Computed values

We ran PBEsol (partly with r2SCAN force constants) + T-matrix and Boltzmann transport on Fe on In's site in ZnInGaO4 in R3m (ordered model, charge +2, 3 unpaired electrons, no free-carrier scattering, 1e20 defects/cm³) (remark: the same calculation in r2SCAN missed its lab check on dopants that give free carriers; the defect's scattering is probably a little low; leaves out scattering by the defect's spin or reorientation; the change in the bonds probably reaches beyond the atoms calculated; the real, disordered material conducts heat much less well) and found that its phonon thermal conductivity parallel to the c-axis at T = 300 K is 14.0 W m-1 K-1.